First-principles data

Calculations on tetragonal Sr₄SbAsO (I4mm, No. 107) with r2SCAN+rVV10 yield a compression modulus of 47 GPa.

Calculations on tetragonal Li₂InAlSe₄ (I4̄, No. 82) with r²SCAN yield a compression modulus of 37 GPa.